Calculated properties

| compound | space group | case | functional | remark | result |
|---|---|---|---|---|---|
| D024 TiPt3 | P63/mmc, No. 194 | - | PBEsol+DMFT | - | largest lasting moment of a d shell in the paramagnet 0.067 μB; largest instantaneous moment of a d shell 1.556 μB |
| Fe2Pt3Ni | P4/mmm | (101) surface, 10.4 Å film | PBEsol+DMFT | - | largest lasting moment of a d shell in the paramagnet 2.845 μB; largest instantaneous moment of a d shell 2.988 μB |
| Mg7CoGe6O21 | P-1, No. 2 | two dopants in close proximity | PBEsol+DMFT | - | largest lasting moment of a d shell in the paramagnet 1.004 μB; largest instantaneous moment of a d shell 1.540 μB |
| Mn2AuS4 | Fd-3m, No. 227 | Bi_{Au} center, site fraction 1/4 | PBEsol+DMFT | - | largest lasting moment of a d shell in the paramagnet 2.630 μB; largest instantaneous moment of a d shell 2.983 μB |
| Fe5GaAl2 | I4/mmm, No. 139 | Al_{Ga}^× center, 32-atom simulation cell | PBEsol+DMFT | - | largest lasting moment of a d shell in the paramagnet 2.165 μB; largest instantaneous moment of a d shell 2.504 μB |
| NbFeRh6 | P4/mmm, No. 123 | Fe_{Nb}^× center, 32-atom simulation cell | PBEsol+DMFT | - | largest lasting moment of a d shell in the paramagnet 2.749 μB; largest instantaneous moment of a d shell 2.950 μB |
| HoNi2B2C | I4/mmm, No. 139 | (100) surface plane, 5.2 Å thick layer | PBEsol+DMFT | - | largest lasting moment of a d shell in the paramagnet 0.050 μB; largest instantaneous moment of a d shell 1.042 μB; mass enhancement of the quasiparticles 1.147 |
| HfVTa2Ge2 | I4mm | - | PBEsol+DMFT | - | largest lasting moment of a d shell in the paramagnet 0.851 μB; largest instantaneous moment of a d shell 2.090 μB; mass enhancement of the quasiparticles 1.485 |
| MnAl | Pm-3m, No. 221 | In_{Al} center, site fraction 1/16 | PBEsol+DMFT | - | largest lasting moment of a d shell in the paramagnet 2.022 μB; largest instantaneous moment of a d shell 2.610 μB |
| Fe6SiGe2 | P31m, No. 157 | Va_{Fe}^× center (4-fold site), 27-atom simulation cell | PBEsol+DMFT | - | largest lasting moment of a d shell in the paramagnet 1.907 μB; largest instantaneous moment of a d shell 2.351 μB |
| CrRh2Sb | I4/mmm, No. 139 | Mn_{Cr} center, site fraction 1/8 | PBEsol+DMFT | - | largest lasting moment of a d shell in the paramagnet 3.849 μB; largest instantaneous moment of a d shell 3.993 μB |
| TaVGe | P4/nmm, No. 129 | (100) surface plane, 3.6 Å thick layer | PBEsol+DMFT | - | largest lasting moment of a d shell in the paramagnet 0.532 μB; largest instantaneous moment of a d shell 2.039 μB; mass enhancement of the quasiparticles 1.273 |
| Ni2Mo3O8 | P63mc, No. 186 | Zn_{Ni} center (6-fold site), site fraction 1/4 | PBEsol+DMFT | doubtful: the cell's symmetry or starting geometry may have kept it from a lower structure | largest lasting moment of a d shell in the paramagnet 1.870 μB; largest instantaneous moment of a d shell 1.920 μB |
| Cr4AgZnTe4Se4 | Imm2, No. 44 | - | PBEsol+DMFT | - | largest lasting moment of a d shell in the paramagnet 3.357 μB; largest instantaneous moment of a d shell 3.561 μB |
| CoNiSnSb | Pmma, No. 51 | - | PBEsol+DMFT | - | largest lasting moment of a d shell in the paramagnet 0.180 μB; largest instantaneous moment of a d shell 1.372 μB; mass enhancement of the quasiparticles 1.334 |
| pseudobrookite-type Al2TiO5 | - | Pd_{Al} center, doped with 25% palladium | PBEsol+DMFT | - | largest lasting moment of a d shell in the paramagnet 0.745 μB; largest instantaneous moment of a d shell 1.204 μB |
| K2ScRuO6 | Fm-3m | Rb substituting for K, 1 in 8 | PBEsol+DMFT | - | largest lasting moment of a d shell in the paramagnet 0.364 μB; largest instantaneous moment of a d shell 1.735 μB |
| CoPd4Al5 | P4/mmm | - | PBEsol+DMFT | - | largest lasting moment of a d shell in the paramagnet 0.312 μB; largest instantaneous moment of a d shell 1.327 μB; mass enhancement of the quasiparticles 1.338 |
| L12 MnNi3 | - | Mo_{Ni} center, doped with 4.17% molybdenum | PBEsol+DMFT | - | largest lasting moment of a d shell in the paramagnet 3.430 μB; largest instantaneous moment of a d shell 3.611 μB |
| MnHfAs2O8 | I-4m2, No. 119 | Va_{O}^× center (3-fold site), 36-atom simulation cell | PBEsol+DMFT | not the ground state | largest lasting moment of a d shell in the paramagnet 4.863 μB; largest instantaneous moment of a d shell 4.877 μB |
| ScPtPdZn | I-4m2, No. 119 | (100) surface plane, 6.1 Å thick layer | PBEsol+DMFT | - | largest lasting moment of a d shell in the paramagnet 0.000 μB; largest instantaneous moment of a d shell 0.682 μB; mass enhancement of the quasiparticles 1.001 |
| MnRhTe | - | slab model of the (110) surface, thickness: approx. 11 Å, indexing: ordered cell | PBEsol+DMFT | - | largest lasting moment of a d shell in the paramagnet 3.969 μB; largest instantaneous moment of a d shell 4.053 μB |
| cinnabar-type CdTe | P3121 | Mo substituting for Cd, 1 in 12 | PBEsol+DMFT | - | largest lasting moment of a d shell in the paramagnet 2.134 μB; largest instantaneous moment of a d shell 2.519 μB |
| Fe3CoPt4 | P4/mmm | - | PBEsol+DMFT | - | largest lasting moment of a d shell in the paramagnet 2.679 μB; largest instantaneous moment of a d shell 2.884 μB |